According to GAM, SnHgAg<sub>2</sub>S<sub>2</sub>Se<sub>2</sub> in P1 has an atomic volume of 29 Å³ per atom. According to PBEsol, Ag<sub>Ti</sub> in CoTiGe in P31m (substituted fraction x = 1/9) has a DOS within ~0.4 eV of E<sub>F</sub> of 0.795 states/eV per atom, a net spin magnetization integrated over the cell of 0.000 Bohr magnetons and a largest local spin magnetic moment μ<sub>spin</sub> of 0.000 Bohr magnetons. According to r²SCAN, the (11-20) face of Al<sub>4</sub>CuNi<sub>2</sub> in R-3m (film 6.1 angstroms in thickness) has a surface energy of 1.6 J/m^2. According to r²SCAN, monoclinic Ta4MoRuC2N4 in Cm, #8 has an average distance from Mo to its 6 nearest neighbors of 2.168 Å and an average distance from Ru to its 6 nearest neighbors of 2.265 Å. According to HSE06, the (110) face of PdLiH in P4/mmm (film 9.7 angstroms in thickness) has a DOS within ~0.2 eV of E<sub>F</sub> of 0.107 states/eV per atom. At the r²SCAN+SOC level, ZnBa<sub>2</sub>Si<sub>2</sub>SO<sub>6</sub> in P1 (far configuration) shows a pair binding energy (negative = bound) of 0.458 eV. According to PET-MAD-S 1.6 (machine-learned potential), TlAg<sub>2</sub>AsS<sub>4</sub> in I222 has a softest optical mode frequency at q = 0 (negative if unstable) of 29.23 cm^-1. At the HSE06 level, the (11-20) face of Zr<sub>4</sub>CN<sub>3</sub> in P-3m1 (film 8.0 angstroms in thickness) (remark: doubtful: it includes the strain energy of another functional's geometry) shows a surface energy of 2.8 J/m^2. At the PBEsol level, the (10-10) face of Mn<sub>4</sub>TiZr in P-3m1 (film 8.3 angstroms in thickness) (remark: doubtful: the cells may be in different spin or electronic states, so their differences needn't come from the stated change) shows a mean nearest-neighbor separation of 2.388 Å and a shortest interatomic distance d<sub>min</sub> of 2.114 Å. According to vdW-DF-C09, a sheet of Pb<sub>2</sub>MgI<sub>6</sub> in C2/m (1L) has an ionization potential (IP) of 6.2 eV. At the PBEsol+SOC level, Al<sub>Ta</sub> in ferroelectric TaLiO<sub>3</sub> (substituted fraction x = 1/8) shows a net spin magnetization integrated over the cell of 1.998 Bohr magnetons, a largest local spin magnetic moment μ<sub>spin</sub> of 0.466 Bohr magnetons and a maximum on-site orbital magnetic moment (absolute value) of 0.003 Bohr magnetons. According to GAM, a neutral F vacancy (site 3 of 3) in CsHPtF6 in C2 (36-atom cell) has a net spin magnetization integrated over the cell of 1 Bohr magnetons and a largest local spin magnetic moment μ<sub>spin</sub> of 0.675 Bohr magnetons. According to PBEsol, a (010) film of Co<sub>3</sub>IrRu (ca. 7 Å thick, in the ordered crystal's own setting) has a net magnetic moment μ of 0.7 μB per atom. According to r²SCAN, Co<sub>2</sub>RhNiMg<sub>4</sub>Sb<sub>4</sub> in I222 has a heat of formation of -0.4 eV per atom. According to PET-OMAD-S (machine-learned potential), S<sub>P</sub> in Ta<sub>3</sub>AsP<sub>2</sub> in P-6m2 (substituted fraction x = 1/8) has a substitution energy E<sub>sub</sub> of 0.0 eV. At the r²SCAN level, a neutral C vacancy (site 1 of 3) in Hf4VC5 in R-3m (30-atom cell) shows an average outward displacement of the defect's nearest neighbors of 0.096 Å and a largest displacement magnitude among host-lattice atoms of 0.101 Å.